Computed values

| Compound | System | Theory | Remark | Result |
|---|---|---|---|---|
| α-cristobalite SiO2(101) with 4.9 single silanols per nm² | reaction O-H* + Ta(OMe)5 → O-Ta(OMe)4* + MeOH (first ligand exchange), 1.63 nm² cell | r2SCAN+rVV10 | - | zero-point correction to the activation barrier (from the adsorbed state) -0.07 eV; zero-point correction to the transition-state energy (relative to the separated reactants) -0.07 eV; zero-point correction to the adsorption energy before reaction 0.00 eV; zero-point correction to the reaction energy (from the separated reactants to the separated products) -0.02 eV |
| Ge(111), with one H on each top Ge atom | etch step (*Ge)2GeI2 → the surface without it + GeI2(g) (GeI2 leaving; once the site has reacted with 1 HI), 1.25 nm² cell | r2SCAN+rVV10 | the saddle may be that of another motion | zero-point correction to the activation barrier -0.06 eV |
| β-Si<sub>3</sub>N<sub>4</sub>(0001) slab capped with 6.0 NH<sub>2</sub>/nm² and 6.0 NH/nm² | etch step (*N)2GeF2 + HF(g) + H2O(g) → (*N)GeF3···*NH + H2O(g) (HF adding across the Ge-N back bond, with H2O as the proton's relay; once the site has reacted with 1 HF; Ge in place of the reacting Si atom; the site also has a dative bond to *NH2), 1.50 nm² cell | r2SCAN+rVV10 | - | zero-point correction to the activation barrier (from the adsorbed state) -0.10 eV; zero-point correction to the co-adsorption energy of both molecules before reaction 0.15 eV |